CeTcPO [P4/nmm]
functional: hybrid DFT (HSE06)
highest Ce on-site moment magnitude within atom-centered spheres: 0.84 Bohr magnetons
highest Tc on-site moment magnitude within atom-centered spheres: 0.53 Bohr magnetons